Calculated properties

Crystal & Space group & Case & Method & Remark & Result & lab value \\
\hline
CsCl-type SiRu & - & - & r²SCAN & - & λe-ph 0.157; electron mean free path (EMFP) at 300 K 43.34 nm & - \\
B1 lanthanum monosulfide & - & - & GGA-PBEsol & - & λe-ph 0.349; electron mean free path (EMFP) at 300 K 8.058 nm & - \\
BaCd & Pm-3m & - & GGA-PBEsol & - & λe-ph 0.429; electron mean free path (EMFP) at 300 K 6.800 nm & - \\
rock-salt niobium monocarbide & - & - & GGA-PBEsol & - & λe-ph 0.797; electron mean free path (EMFP) at 300 K 4.129 nm & electron–phonon coupling constant = 0.72 \\
aluminum & - & -1% (110) biaxial strain & r²SCAN & doubtful: the k-mesh, or the interpolation on it, may be too coarse & λe-ph 0.361; electron mean free path (EMFP) at 300 K 28.40 nm & unstrained Al (Fm-3m): electron–phonon coupling constant = 0.4 (approximate) \\
β′-MgAg & - & - & GGA-PBEsol & - & λe-ph 0.232; electron mean free path (EMFP) at 300 K 25.42 nm & - \\
rock-salt scandium arsenide & No. 225 & P = 8 GPa & r²SCAN & - & λe-ph 0.099; electron mean free path (EMFP) at 300 K 35.66 nm & - \\
rock-salt hafnium mononitride & No. 225 & - & GGA-PBEsol & doubtful & λe-ph 0.724 & - \\